Calculated properties

When a surface O atom (bonded to 3 Y, and to Si of the adsorbate; level with the adsorbate-free surface's top heavy atom) beside the adsorbed product of the step O-H* + SiMe3(NMe2) → O-SiMe3* + HNMe2 on hydroxylated bixbyite Y$_2$O$_3$(111) surface with 3.1 bridging OH groups per nm² (at a coverage of 0.52/nm²) is calculated with r2SCAN+rVV10 (remark: the product may have lower forms), the shortest O-Y bond distance is 2.39 Å, the length of the longest oxygen–yttrium bond is 2.94 Å and the O(surface)-Si(adsorbate) bond distance is 1.63 Å.